Calculated properties

Zn₂HgCdTe₄ in Cm, no. 8 was studied in DFT (r2SCAN), where its calculated smallest direct gap equals 0.815 eV.